First-principles data

Cu diffusion along the Σ19 (331)[1-10] symmetric tilt grain boundary in fcc Al by DFT-PBEsol (remark: the same calculation in r2SCAN missed its lab check) -> segregation energy from its most stable site in bulk Al (negative if bound) -0.40 eV